DFT results

- monoclinic K3Sr2IrO6 (C2/m): r2SCAN meta-GGA atomic volume 16.1 Å3/atom
- monoclinic Ni3SnSe4 (C2): r2SCAN meta-GGA atomic volume 21.3 Å3/atom
- trigonal K2MgRuH6 (P-3m1): r2SCAN meta-GGA atomic volume 14.8 Å3/atom
- ErPdAl (Pnma): r2SCAN meta-GGA atomic volume 19.2 Å3/atom